Simulation summary

Tl2Cr2PbO8 (R-3m); DD-RSH-CAM; calculated maximum gap around the Fermi energy 3.948 eV; calculated gap between the highest occupied and lowest unoccupied levels 3.948 eV
Ca4InSb (P4/mmm, #123), (101) surface, 17.2 Å thick film; r2SCAN+SOC; valence band maximum below the vacuum level 2.43 eV
In2STe2 (Imm2, #44), (100) surface, 6.5 Å thick film; r²SCAN; conduction band minimum below the vacuum level 4.07 eV
SrCuGe (P-6m2, #187), (11-20) surface, 10.4 Å thick film; r2SCAN+D3(BJ)+SOC (remark: doubtful: it includes the strain energy of another functional's geometry); surface energy 1.16 J/m²